Simulation summary

According to HSE06, ZrSiSe (P4/nmm) has a calculated band gap of 0.00 eV.